compound  space group  theory  ΔH_f [eV per atom]
Na2 S4 Sc1 Y1  P2/m, monoclinic  LDA  -1.94